Computed values

At the HSE06 level, W on the Hf site (W_{Hf}) (13-fold site) in tetragonal Ru2TaHf3 in P4/mmm, tetragonal (1 of 12 replaced) shows a density of states within about 0.4 eV of the Fermi level of 0.453 states/eV per atom.
At the r2SCAN+rVV10 level, a neutral native Pd interstitial (Pd_{i}) in monoclinic Ni4Pd3IrSi8 in Cm, monoclinic (32 atoms/cell) shows a density of states within about 0.4 eV of the Fermi level of 0.272 states/eV per atom.
At the rVV10 level, a sheet of HfTeSe4 in C2/m (3 layers) shows an ionization energy of 5.64 eV.
According to HSE03, the neutral Pt vacancy (Vac_{Pt}) (site 3 of 3) in orthorhombic Ni6Pt5V in Immm, orthorhombic (36 atoms/cell) has a density of states within about 0.4 eV of the Fermi level of 0.847 states/eV per atom.
According to LDA, the (100) tetragonal NiRh4Ir4 surface in I4/mmm, tetragonal (thickness t = 8.0 Å) (remark: doubtful: it includes the strain energy of another functional's geometry) has a surface energy of 3.80 J/m2.
At the PET-OMat-S (machine-learned potential) level, Bi on the Hg site (Bi_{Hg}) in montroydite (mercury(II) oxide) in Pnma, orthorhombic (1 of 16 replaced) (remark: doubtful: it includes the strain energy of another functional's geometry) shows a substitution energy of -1.18 eV.
According to GGA-PBEsol, V4N3 in I4/mmm has a formation energy of -1.17 eV/atom.
At the r²SCAN level, the neutral B vacancy (V_{B}) in tetragonal FeNb2B2 in P4/mbm, tetragonal (30 atoms/cell) shows a density of states within about 0.4 eV of the Fermi level of 0.423 states/eV per atom, a spin polarisation near the Fermi level of 7.69 %, a net spin moment of the cell of 11.41 μB and a largest spin moment on one atom of 2.359 μB.